Simulation summary

With r2SCAN+D3(BJ), we obtain for tetragonal InY4Se2S [I4/mmm] a formation energy of -1.79 eV per atom.

With PET-MAD-S 1.6 (machine-learned potential), we obtain for orthorhombic Zr3NbHf2GeSi2 [Amm2] a bulk modulus of 122 GPa.

Calculations on a Sn dopant on a Cu site (site 1 of 2) in enargite-type Cu3PS4 (1/12 substitution) with r2SCAN meta-GGA yield a lattice constant a of 7.592 Å, a lattice constant b of 6.232 Å, a lattice constant c of 6.032 Å, a mean distance from the doped site to its 4 nearest neighbours of 2.743 Å and a change in volume per atom of 4.209 %.

With HSE06 hybrid DFT, we obtain for the neutral F self-interstitial in cubic RuNaRb2F6 [Fm-3m] (simulation box of 30 atoms) a density of states within about 0.4 eV of the Fermi level of 0.000 states/eV per atom, a net spin moment of the cell of 2 μB and a largest spin moment on one atom of 0.729 μB.

Calculations on orthorhombic Nb2Hf2CN2 [Imm2] with HSE06 hybrid DFT (remark: doubtful: it includes the strain energy of another functional's geometry) yield a formation energy of -1.14 eV per atom.

With HSE06 hybrid DFT, we obtain for a Hf dopant on a Nb site (4-fold site) in orthorhombic Nb5Si3 [Fmmm] (1/20 substitution) a density of states within about 0.4 eV of the Fermi level of 0.289 states/eV per atom.

Calculations on a (010) film of Mn2GeO4 (about 14 Å thick) with r2SCAN meta-GGA (remark: not the ground state) yield an electron affinity of 3.64 eV.

Calculations on a Fe dopant on a Cu site (site 1 of 2) in famatinite Cu3SbS4 [I-42m] (1/12 substitution) with r2SCAN meta-GGA yield a lattice constant a of 5.410 Å, a lattice constant c of 10.70 Å, a mean distance from the doped site to its 4 nearest neighbours of 2.273 Å and a change in volume per atom of 1.078 %.